Within GGA-PBEsol, Cs2AgSnBr5Cl [I4mm] is found to have a bulk modulus K of 29 GPa.
Within PET-MAD-S 1.6 (machine-learned potential), MoTiCN [R3m] is found to have a bulk modulus K of 277 GPa.
the plutonium ruthenium boride PuRu3B2 [P6/mmm] was studied in MACE-MPA-0 (machine-learned potential), where its bulk modulus K equals 191 GPa.
the aluminum indium phosphide AlIn5P6 [P31m] was studied in PET-MAD-S 1.6 (machine-learned potential), where its bulk modulus K equals 67 GPa.
the lithium titanium lead oxide LiTiPb2O6 [R3] was studied in SevenNet-0 (machine-learned potential), where its bulk modulus K equals 51 GPa.
Within SevenNet-0 (machine-learned potential), AgTeO3 [P2_1/m] is found to have a bulk modulus K of 54 GPa.
Within PET-MAD-S 1.6 (machine-learned potential), the francium potassium copper antimonide FrK2Cu3Sb2 [R-3m] is found to have a bulk modulus K of 22 GPa.
HfZn2GeO6 [R3] was studied in SevenNet-0 (machine-learned potential), where its bulk modulus K equals 180 GPa.
Within HSE, intermetallic Sr4Hg3Ga [Pmm2] is found to have a bulk modulus K of 27 GPa.
Within GGA-PBEsol, intermetallic TiAl4 [I4/m] is found to have a bulk modulus K of 99 GPa.
Within MACE-MPA-0 (machine-learned potential), intermetallic Mo2CrMn [Fm-3m] is found to have a bulk modulus K of 262 GPa.
Ca2AgBiTe4 [P2/m] was studied in GGA-PBEsol, where its bulk modulus K equals 47 GPa.
Within PET-OMat-S (machine-learned potential), intermetallic MnTiMoCo [P4mm] is found to have a bulk modulus K of 154 GPa.
ScHfAs [P4/nmm] (on the lattice of ScHfSb) was studied in GGA-PBEsol, where its bulk modulus K equals 58 GPa.
intermetallic ZrAgAl [Imma] was studied in EAM (force field), where its bulk modulus K equals 120 GPa.
intermetallic Mg7In [P-6m2] was studied in MACE-MPA-0 (machine-learned potential), where its bulk modulus K equals 37 GPa.
Within GGA-PBEsol, Li2Ti3TaO8 [P4332] is found to have a bulk modulus K of 133 GPa.
intermetallic Hf5MnRh4 [P4/mmm] was studied in PET-OMat-S (machine-learned potential), where its bulk modulus K equals 176 GPa.
Within GGA-PBEsol, the iron gallium germanide Fe4Ga3Ge [P4/mmm] is found to have a bulk modulus K of 200 GPa.
CsSnSbBr6 [P312] was studied in PET-OMat-S (machine-learned potential), where its bulk modulus K equals 9 GPa.
Within GGA-PBEsol, AmBi [R-3m] is found to have a bulk modulus K of 46 GPa.
Within r²SCAN, the manganese tungsten carbide MnWC2 [P6_3/mmc] (remark: doubtful: a missing or small moment may come from starting with too little spin, or none) is found to have a bulk modulus K of 370 GPa.
Within EAM (force field), intermetallic TaMo [C2/m] is found to have a bulk modulus K of 223 GPa.
Within rVV10, C22H12S4 [P-1] (remark: doubtful: the cell isn't fully relaxed) is found to have a bulk modulus K of 16 GPa.